Calculated properties

amorphous multicomponent oxide with In, Ga and Zn cations in a mole ratio of 1:3:2, O atom (bonded to 1 In, 2 Ga and 1 Zn; 3.58 Å from the defect) at an O vacancy holding one H (charge +1; as H on metal; the missing O was bonded to 3 Ga and 1 Zn; nearest metals Ga at 1.8 Å, Ga at 2.2 Å, Ga at 2.3 Å, Zn at 2.3 Å and Ga at 2.9 Å) / r2SCAN (remark: not checked against measurements; a learned potential made the glass; without the cell's charged background, about 0.2 eV higher per unit of positive charge; with the core hole its sign may differ) / initial-state contribution to the O 1s binding energy shift from the average over O atoms in the defect-free film -0.11 eV / initial-state oxygen 1s core-electron binding energy minus that of the same atom without the defect 0.03 eV
wurtzite GaN with Mg on 4.17% of the cation sites and Ti on 4.17% of the cation sites, stress-free, one quasi-random Ga44Mg2Ti2N48 cell, single domain / r2SCAN+rVV10 (remark: this method missed its lab check) / piezoelectric tensor component d33 3.1 pm/V / piezoelectric tensor component d31 -1.5 pm/V / piezoelectric tensor component d15 -3.2 pm/V / d33,f piezo coefficient of a clamped thin film (c-axis direction) 2.27 pm/V
ferroelectric orthorhombic HfO₂, O vacancy defect, on the O site with 4 Hf neighbours at a mean 2.18 Å, net spin 1 μB at charge -1 and 0 μB at charge -2 / HSE06 (remark: such values missed their lab check) / reorganization energy in charge state -1, from the optimized geometry of charge state -2 0.80 eV / Huang–Rhys factor in charge state -1, starting from the geometry of charge state -2 24 / effective vibrational quantum ħΩ at charge -1 along the generalized coordinate Q between charge states -1 and -2 25 meV / reorganization energy in charge state -2, from the optimized geometry of charge state -1 0.72 eV / Huang–Rhys factor in charge state -2, starting from the geometry of charge state -1 21 / effective vibrational quantum ħΩ at charge -2 along the generalized coordinate Q between charge states -1 and -2 25 meV
hydroxylated monoclinic ZrO₂(1̄11) facet bearing 4.5 bridging OH groups per square nanometer, MoO2Cl2 adsorbed on a full inhibitor layer of trimethoxy(propyl)silane (bound by Si(nPr)(OMe)3 + H* → SiC5H13O2* + CH4O; 2.3 per nm²), less one molecule per cell,, 1.33 nm² cell / transition-state theory on HSE06-D3(BJ)//r2SCAN+rVV10 (remark: not checked against measurements; with estimated vibrations) / Arrhenius desorption activation energy of the intact molecule at 400 °C 2.62 eV / lg(k_des/s⁻¹), molecular desorption, T = 250 °C -6.6 / lg(k_des/s⁻¹), molecular desorption, T = 400 °C -1.0 / lg(k_des/s⁻¹), molecular desorption, T = 550 °C 2.6